Calculated properties

formula	symmetry	theory	colour CIELAB (L*)	colour CIELAB (a*)	colour CIELAB (b*)	colour CIELAB (C*)
zinc-blende gallium bismuthide	F-43m, cubic	r²SCAN+rVV10	69	3	0.00	3
Y5Pt3	P63/mcm	r2SCAN meta-GGA	80	-1	7	7
SnGaAu<sub>5</sub>	P4/mmm, tetragonal	r2SCAN meta-GGA	91	-2	10	10
GeTaS<sub>2</sub>	P6<sub>3</sub>/mmc, hexagonal	r2SCAN meta-GGA	72	0.00	9	9
ZnRh<sub>4</sub>Fe<sub>3</sub>	R-3m, rhombohedral	r2SCAN meta-GGA	81	0.00	-2	2
Pb<sub>4</sub>AuCa<sub>5</sub>	P4/mmm, tetragonal	r2SCAN meta-GGA	84	0.00	25	25
Ga<sub>9</sub>ScY<sub>2</sub>	P4/mmm, tetragonal	r2SCAN meta-GGA	88	-3	1	3
Al<sub>4</sub>Tc	Cm, monoclinic	r2SCAN meta-GGA	76	0.00	-2	2
ordered SrMg<sub>0.5</sub>Zn<sub>1.5</sub>	Fmmm, orthorhombic	r2SCAN meta-GGA	85	-2	9	9
Pt<sub>2</sub>LuSi<sub>2</sub>	I4/mmm, tetragonal	r2SCAN meta-GGA	76	1	4	4
Pt<sub>12</sub>MgB<sub>4</sub>	Im-3, cubic	r2SCAN meta-GGA	81	-2	12	12
PdY<sub>3</sub>O	Cmcm, orthorhombic	r2SCAN meta-GGA	78	-2	19	20
Bi<sub>2</sub>AgRh<sub>2</sub>Mg<sub>5</sub>	P4/mbm, tetragonal	r2SCAN meta-GGA	85	-1	3	3
InCoY<sub>2</sub>	P4/mmm, tetragonal	r2SCAN meta-GGA	74	-1	-5	5
Bi<sub>3</sub>Sb	Pmm2, orthorhombic	r²SCAN+rVV10	92	-1	-1	1
epsilon-Cu<sub>15</sub>Si<sub>4</sub>	-	r2SCAN meta-GGA	79	1	0.00	1